Compound & Symmetry & Functional & Result \\
\hline
monoclinic SrMgCuF$_{8}$ & Cm & DFT-PBEsol & Mg–neighbour distance averaged over the 6 closest atoms 2.123 Å; Sr–neighbour distance averaged over the 6 closest atoms 2.460 Å \\
monoclinic ordered Mg$_{0.75}$Zn$_{0.25}$WN$_{2}$ & C2/m & DFT-r2SCAN & Mg–neighbour distance averaged over the 6 closest atoms 2.154 Å; Zn–neighbour distance averaged over the 6 closest atoms 2.170 Å \\